Simulation summary

crystal; case; method; remark; result
hydrogenated amorphous silicon carbide (SiC:H) with 42% H (modelled as Si40C44H60); reaction Si-C + CH3OH → Si-OCH3 + H-C of one molecule with one Si-C bond, at one 1.88 Å bond picked for a low transition state, with the attacked Si bonded to 4 C, and the leaving C to 4 Si at angles of 85°, 119° and 137° to the bond; PBE0-D3(BJ) on r²SCAN+rVV10 geometries; the glass is a bond-switching model; "computed electronic gap of the cell at k = 0 before the gas molecule enters 4.32 eV; computed zone-center band gap of the supercell with the intact molecule next to the reaction site 4.33 eV"
amorphous In-Ga mixed oxide with a molar In-to-Ga ratio of 2:1; "In atom (bonded to 6 O; 3.87 Å from the defect) at an O vacancy holding one H (charge +1; as H on metal; the missing O was bonded to 1 In and 2 Ga; nearest metals Ga at 1.9 Å, Ga at 2.5 Å, In at 2.6 Å, In at 2.9 Å and Ga at 3.6 Å)"; HSE06 on r²SCAN geometries; "such values missed their lab check, which had only other elements; a learned potential made the glass"; ¹¹⁵In C_Q 152 MHz
GeS2 glass; one Cl2 molecule, at one cell's bottleneck, centred 1.77 Å from the nearest atom of the undisturbed glass, closest contact Cl to S 3.04 Å; transition-state theory on r²SCAN+rVV10; "not checked against measurements; a learned potential made the glass; for the intact gas, which may also react with the glass; the gas reacts beyond the saddle; the barrier is only a lower bound for its path; uncertain by an order of magnitude or more; a real film may be far more permeable"; "common logarithm of that cell's permeation coefficient in mol/(m s Pa) for a dilute gas at 200 °C -20.7; common logarithm of that cell's permeation coefficient in mol/(m s Pa) for a dilute gas at 400 °C -19.1"
Cd_In-substituted γ-InSe (R3m) at an Cd fraction of 2% on the In site, 3.4×10²⁰ cm⁻³; bulk layered crystal, periodic array of neutral dopants, site beside 3 Se and 1 In (in its layer's upper half, along z), at the undoped r2SCAN+rVV10 lattice, site symmetry 3m, no spin-orbit coupling; r²SCAN on r²SCAN+rVV10 geometries; "the same calculation in HSE06 missed its lab check; another form is close in energy, and other methods may prefer it"; "c-axis optical mass m*_opt (undoped host, rigid bands, same hole concentration) 0.212 m₀; rigid-band basal-plane (⊥ c) hole optical mass of the dopant-free host at the same carrier concentration 1.41 m₀"
amorphous Ga-Zn mixed oxide with a molar Ga-to-Zn ratio of 2:1; O atom (bonded to 2 Ga and 1 Zn at 1.80 to 2.10 Å) (the higher in coupling of 2 such), defect-free, quenched sample 7; r²SCAN with semicore states; "such values missed their lab check; a learned potential made the glass"; ¹⁷O quadrupole coupling constant (C_Q) 5.06 MHz
m-hafnium(IV) oxide; Nb–Sc complex (Nb_Hf–Sc_Hf), charge -1, spin 1/2, about C1 symmetry, nucleus: Hf with 7 O at 2.05 to 2.26 Å, 3.29 Å from the atom with the most spin; r²SCAN on HSE06 geometries; -; net spin within the atom's Voronoi cell 0.000 electrons
gaseous BMe(OH2); name: aqua(methyl)boron; G0W0@ωB97X-D3(BJ)//ωB97X-D3(BJ); -; "binding energy of the occupied level numbered 1 from the HOMO, degenerate sets counted once 9.4 eV; binding energy of the occupied level numbered 2 from the HOMO, degenerate sets counted once 11.3 eV; binding energy of the occupied level numbered 3 from the HOMO, degenerate sets counted once 13.5 eV; binding energy of the occupied level numbered 4 from the HOMO, degenerate sets counted once 15.7 eV; binding energy of the occupied level numbered 5 from the HOMO, degenerate sets counted once 15.9 eV; binding energy of the occupied level numbered 6 from the HOMO, degenerate sets counted once 17.4 eV"
ZnEt2 adsorbed on GaN(10-10), with one OH on each top Ga and one H on each top N; coverage 1.01 per nm², intact; r²SCAN+rVV10; -; "shortest adsorbate–surface Zn–O distance 2.27 Å; maximum change in Zn–C bond length upon adsorption 0.062 Å"